At the hybrid DFT (HSE06) level, the (001) surface of orthorhombic RbInPo [Cmcm, No. 63] (t_film = 11.0 Å) shows an E_vac − E_VBM of 3.6 eV. According to hybrid DFT (HSE06), the (001) surface of orthorhombic Y2GeAs [Cmcm, No. 63] (t_film = 4.0 Å) (remark: doubtful: this k-mesh is coarse for a metal) has an E_vac − E_VBM of 3.1 eV. At the HSEsol level, the (010) surface of monoclinic Mg6SSe5 [C2/m, No. 12] (t_film = 17.2 Å) shows an E_vac − E_VBM of 5.5 eV. At the DFT (PBEsol) level, the (110) surface of Pb4SnS5 [I4/m] (13.1 Å film) shows an E_vac − E_VBM of 4.3 eV.